{"formula": "(10-10) Zn₅Au surface", "sg": "P-62m", "case": "4.1 Å thick film", "xc": "r2SCAN", "surface energy per unit area [J m⁻²]": 1.04}
{"formula": "BiRh₄Sr₂Sb₃", "sg": "C222", "xc": "PBEsol", "density of electronic states g(E) within roughly 0.4 eV on either side of the Fermi level [states/eV per atom]": 0.669}
{"formula": "Ga₄CuAu₃Sr₂", "sg": "C222", "case": "neutral nitrogen interstitial (Nᵢ), 30 atoms per supercell", "xc": "r2SCAN+SOC", "density of electronic states g(E) within roughly 0.4 eV on either side of the Fermi level [states/eV per atom]": 0.379}
{"formula": "(1 0 0) marcasite-type OsTe₂ surface", "case": "21.1 Å thick film", "xc": "HSE06", "computed bandgap [eV]": 0.00}
{"formula": "PtZr₂Si₂", "sg": "P4/mbm", "case": "substitutional copper on the platinum site (Cu_Pt), on 1 of 6 sublattice sites", "xc": "PET-OMat-S (machine-learned potential)", "ΔE_sub [eV]": 1.81}
{"formula": "Pd2SbTe3", "sg": "P-3", "case": "Bi substituting for Sb, 1 in 6", "xc": "MS-PBEl", "density of electronic states g(E) within roughly 0.4 eV on either side of the Fermi level [states/eV per atom]": 0.465}
{"formula": "Sr₂ZnNBi", "sg": "P2₁/m", "case": "substitutional selenium on the bismuth site (Se_Bi), on 1 of 6 sublattice sites", "xc": "HSE06", "remark": "doubtful", "net spin magnetisation per cell [μB]": 0.250, "maximum site-projected spin moment [μB]": 0.007}
{"formula": "ZnHg₃CdSe₅", "sg": "Imm2", "case": "substitutional bismuth on the selenium site (Bi_Se) (site 4 of 5), on 1 of 15 sublattice sites", "xc": "PET-MAD-S 1.6 (machine-learned potential)", "ΔE_sub [eV]": 1.93}
{"formula": "MnCo3Ga2", "sg": "P4/mmm", "xc": "PBEsol", "net magnetization [μB per atom]": 0.72}
{"formula": "Hf₂BTe", "sg": "R-3m", "case": "neutral tellurium vacancy defect (Vac_Te), 28 atoms per supercell", "xc": "optB88-vdW", "density of electronic states g(E) within roughly 0.4 eV on either side of the Fermi level [states/eV per atom]": 0.411}
{"formula": "Al₂O₃", "sg": "Pm", "case": "substitutional fluorine on the oxygen site (F_O) (site 8 of 9), on 1 of 18 sublattice sites", "xc": "PBEsol", "ΔE_sub [eV]": 2.66}
{"formula": "Mg3Cd4S4Se3", "sg": "P1", "case": "neutral S vacancy (next to 1 Cd and 3 Mg), 28-atom cell, from the pure elements", "xc": "HSE06", "defect formation energy [eV]": 3.88}
{"formula": "Ir7Al", "sg": "Fm-3m", "case": "Sn substituting for Al, 1 in 4", "xc": "mBEEF", "remark": "doubtful: it includes the strain energy of another functional's geometry", "ΔE_sub [eV]": 2.38}
{"formula": "Ge", "sg": "P43212", "case": "Co substituting for Ge (site 1 of 2), 1 in 48", "xc": "r2SCAN", "ΔE_sub [eV]": 2.22}
{"formula": "(10-10) GaNb₂N surface", "sg": "P6₃/mmc", "case": "10.8 Å thick film", "xc": "optPBE-vdW", "remark": "doubtful: it includes the strain energy of another functional's geometry", "surface energy per unit area [J m⁻²]": 2.37}
{"formula": "ZrMgN₂", "sg": "I4₁/amd", "xc": "PBEsol", "mean atomic volume [A^3/atom]": 11.3}
{"formula": "WSSe", "sg": "Pnma", "xc": "rVV10", "mean atomic volume [A^3/atom]": 20.1}
{"formula": "AlBN₂", "sg": "P3m1", "case": "substitutional germanium on the boron site (Ge_B), on 1 of 9 sublattice sites", "xc": "LDA", "remark": "doubtful: it includes the strain energy of another functional's geometry", "ΔE_sub [eV]": 2.80}
{"formula": "Co₈WNbTa₂", "sg": "P3m1", "xc": "HSEsol", "density of electronic states g(E) within roughly 0.4 eV on either side of the Fermi level [states/eV per atom]": 0.543, "degree of spin polarisation around EF [%]": -9.29, "maximum site-projected spin moment [μB]": 2.165}
{"formula": "C15 TaV2", "sg": "Fd-3m", "case": "Ca substituting for Ta, 1 in 8", "xc": "HISS", "density of electronic states g(E) within roughly 0.4 eV on either side of the Fermi level [states/eV per atom]": 0.710}
{"formula": "Zr₆CI₁₂", "sg": "R-3", "case": "neutral hydrogen interstitial (Hᵢ), 38 atoms per supercell", "xc": "r2SCAN", "net spin magnetisation per cell [μB]": 1, "maximum site-projected spin moment [μB]": 0.098}
{"formula": "LiNaPo", "sg": "P4/nmm", "case": "substitutional phosphorus on the polonium site (P_Po), on 1 of 8 sublattice sites", "xc": "HSE06", "remark": "doubtful: a missing or small moment may come from starting with too little spin, or none", "computed largest eigenvalue gap in the neighborhood of the Fermi level [eV]": 1.893, "computed electronic gap between occupied and empty levels [eV]": 0.000}
{"formula": "chalcopyrite ZnSiP2", "sg": "I-42d", "case": "Rh substituting for Zn, 1 in 8", "xc": "r2SCAN", "remark": "doubtful", "net spin magnetisation per cell [μB]": 0.333, "maximum site-projected spin moment [μB]": 0.107}
{"formula": "VWS₂Se₂", "sg": "P3m1", "case": "neutral antisite vanadium on the tungsten sublattice (next to 3 S and 3 Se), 36 atoms per supercell", "xc": "rVV10", "density of electronic states g(E) within roughly 0.4 eV on either side of the Fermi level [states/eV per atom]": 0.391, "degree of spin polarisation around EF [%]": -24.85, "net spin magnetisation per cell [μB]": 5.249, "maximum site-projected spin moment [μB]": 0.812}